Calculated properties

According to DFT-HSE06, a substitutional potassium impurity at the gallium site (K_{Ga}) in monoclinic gallia (charge +1, spin 3/2, on the Ga site with 4 O at a mean 1.84 Å, about C1 symmetry, nucleus: K with 6 O at 2.22 to 3.22 Å, part of the defect, 2.22 Å from the atom with the most spin) (remark: a lower, rearranged state exists; the isotropic part lacks core polarization) has an isotropic ³⁹K hyperfine coupling a of 9.18 MHz and an axial ³⁹K hyperfine coupling b (A∥ = a + 2b) of 2.06 MHz.
At the DFT-HSE06 level, a substitutional potassium impurity at the gallium site (K_{Ga}) in gallium(III) nitride (charge -1, spin 1/2, about Cs symmetry, nucleus: K with 5 N at 2.33 to 3.12 Å, part of the defect, 2.33 Å from the atom with the most spin) (remark: the isotropic part lacks core polarization) shows an isotropic ³⁹K hyperfine coupling a of 12.2 MHz and an axial ³⁹K hyperfine coupling b (A∥ = a + 2b) of 6.68 MHz.